Computed values

## orthorhombic TiSi₂ (Cmcm), point defect Mo_{Ti}
r²SCAN results
Bader charge on Mo: 0.31 e
Mo magnetic moment: 0 Bohr magnetons
V_rel: -1.2 Å³
shortest Mo-Si interatomic distance: 2.59 Å

## bare Si0.5Ge0.5(100), with buckled dimers (p(2×2)), Mo atom (bonded to 2 O and 2 Cl, and to Ge of the surface) of intact adsorbed MoO2Cl2, coverage 0.82 per nm²
r2SCAN on r2SCAN+rVV10 geometries results
remark: one random arrangement of the alloy; at best metastable, as a reacted form is lower; less sure, as electrons probably drifted into a level that the hole pulls down
q_Bader(Mo) with the core hole (hole charge included): 1.70 e
screening electrons gained by the adsorbate with the core hole (Bader count, which overstates charge transfer): 0.88